{"formula": "Rb3CrF6", "sg": "#225", "xc": "PBE+U", "energy of formation [eV/atom]": -3.09}
{"formula": "TiCuAl", "sg": "#156", "xc": "r2SCAN", "bulk modulus [GPa]": 115}
{"formula": "CoV2RuO6", "sg": "#146", "xc": "PET-OMat-S (machine-learned potential)", "elastic constant C11 [GPa]": 159.7, "elastic constant C12 [GPa]": 148.0, "elastic constant C13 [GPa]": 131.1, "elastic constant C33 [GPa]": 225.1, "elastic constant C44 [GPa]": 81.34}
{"formula": "rhombohedral Sb", "sg": "R-3m", "case": "+2% biaxial strain in the (0001) plane, other dimensions held", "xc": "PBE", "remark": "doubtful", "density of states within about 0.2 eV of the Fermi level [states/eV per atom]": 0.053}